Simulation summary

Formula; Space group; Theory; Color coordinate L*; CIELAB a*; Color parameter b*; C*
Nb₂Zn₃Ga₃; Pmmm; r²SCAN; 73; 0.00; -2; 2